Simulation summary

According to r²SCAN+rVV10, a bilayer with BN on top of BiITe has an interlayer binding energy per unit area of 13.1 meV/Å^2, an interlayer distance of 3.61 Å and a dipole-induced potential step at the interface of -0.162 eV.
According to r²SCAN+rVV10, a bilayer with WSi2N4 on top of PtSeS has an interlayer binding energy per unit area of 17.8 meV/Å^2, an interlayer distance of 3.30 Å and a dipole-induced potential step at the interface of -0.175 eV.
According to r²SCAN+rVV10, a bilayer with WSSe on top of In2Se3-tet has an interlayer binding energy per unit area of 14.7 meV/Å^2, an interlayer distance of 3.53 Å and a dipole-induced potential step at the interface of -0.0270 eV.
At the r²SCAN+rVV10 level, a bilayer with Bi2Se3 on top of WSe2 (remark: unreliable, as it has next to no gap) shows an interlayer binding energy per unit area of 15.3 meV/Å^2 and an interlayer distance of 3.45 Å.
At the r²SCAN+rVV10 level, a bilayer with SrFI on top of BiClTe shows an interlayer binding energy per unit area of 9.38 meV/Å^2, an interlayer distance of 3.86 Å and a dipole-induced potential step at the interface of -0.0683 eV.
At the r²SCAN+rVV10 level, a bilayer with MoTeSe on top of MoxW1−xS2 (x = 0.5) shows an interlayer binding energy per unit area of 17.6 meV/Å^2, an interlayer distance of 3.46 Å and a dipole-induced potential step at the interface of 0.0103 eV.
At the r²SCAN+rVV10 level, a bilayer with SrFI on top of MoSTe shows an interlayer binding energy per unit area of 12.1 meV/Å^2, an interlayer distance of 3.97 Å and a dipole-induced potential step at the interface of -0.0514 eV.
At the r²SCAN+rVV10 level, a bilayer with HfNCl on top of WSi2N4 shows an interlayer binding energy per unit area of 17.7 meV/Å^2, an interlayer distance of 3.24 Å and a dipole-induced potential step at the interface of -0.00675 eV.
According to r²SCAN+rVV10, a bilayer with ZnPS3 on top of MoSe2 has an interlayer binding energy per unit area of 15.5 meV/Å^2, an interlayer distance of 3.54 Å and a dipole-induced potential step at the interface of -0.0455 eV.
At the r²SCAN+rVV10 level, a bilayer with MoxW1−xSe2 (x = 0.75) on top of WSTe shows an interlayer binding energy per unit area of 18.3 meV/Å^2, an interlayer distance of 3.73 Å and a dipole-induced potential step at the interface of 0.136 eV.
According to r²SCAN+rVV10, a bilayer with PtSeTe on top of BiClTe has an interlayer binding energy per unit area of 12.7 meV/Å^2, an interlayer distance of 3.80 Å and a dipole-induced potential step at the interface of -0.0210 eV.
According to r²SCAN+rVV10, a bilayer with WSe2 on top of GaS has an interlayer binding energy per unit area of 14.9 meV/Å^2, an interlayer distance of 3.53 Å and a dipole-induced potential step at the interface of 0.0216 eV.